Simulation summary

At the GGA-PBEsol level, rubidium thallium indium selenide (RbTl$_{3}$In$_{4}$Se$_{4}$) (Cm, no. 8) shows an avg. distance from Rb to its 14 NNs of 3.780 Å and an avg. distance from Tl to its 14 NNs of 3.752 Å. At the HSE06 level, CsRbCdZn2O4 (Cm) shows an avg. distance from Rb to its 14 NNs of 3.282 Å and an avg. distance from Cs to its 14 NNs of 3.308 Å.